Computed values

Crystal  Case  Functional  Remark  Result
O vacancy near the SiO2/strained-Si0.5Ge0.5(001) interface, strain set by Si  site in the amorphous SiO2 film, 2.7 Å off interface 1, CN = 2 (Si)  r²SCAN  one site in one model; one charge is only metastable; the same calculation in HSE06 missed its lab check  Fermi level position above the Si0.5Ge0.5 VBM where the stable charge state changes between +1 and 0 -3.17 eV
Si vacancy near the interface of pseudomorphic Si0.5Ge0.5 on Si(001)  2.0 Å into Si from interface 1, 4-fold Si-coordinated site  TASK  one site in one model; one charge is only metastable; a nearby site is lower; a lower state of another sort isn't counted; the same calculation in HSE06 missed its lab check  Fermi level position above the Si0.5Ge0.5 VBM where the stable charge state changes between +2 and +1 -0.52 eV; Fermi level position above the Si0.5Ge0.5 VBM where the stable charge state changes between +1 and 0 -0.44 eV
Si dangling bond bonded to two Si atoms and one Ge atom near the interface of a HfO2/SiO2 gate stack on strained Si0.5Ge0.5(001), Si0.5Ge0.5 at the in-plane lattice constant of Si  0.6 Å inside Si0.5Ge0.5 from interface 1, the top Si0.5Ge0.5 (001) surface capped by SiO2  TASK  one site in one model; one charge is only metastable; the same calculation in HSE06 failed its lab check on Si and SiC  Fermi level position above the Si0.5Ge0.5 VBM where the stable charge state changes between +1 and 0 -0.55 eV